First-principles data

Al6C4MgO4Si [F-43m] / r2SCAN / density 3.05 g/cm³ / energy above competing phases 69 meV/atom / cohesive energy 5.85 eV/atom
As2Ni4Y [P4_2/mnm] / r2SCAN / density 8.10 g/cm³ / cohesive energy 4.71 eV/atom / states at Fermi level 0.73 per eV per atom
FKSe2Zr [P2_1/m] / r2SCAN+rVV10 / density 4.12 g/cm³ / energy above competing phases -22 meV/atom / cohesive energy 4.89 eV/atom
SrNi2As2 [I4/mmm] / r2SCAN / density 6.46 g/cm³ / energy above competing phases -10 meV/atom / cohesive energy 4.10 eV/atom / states at Fermi level 0.63 per eV per atom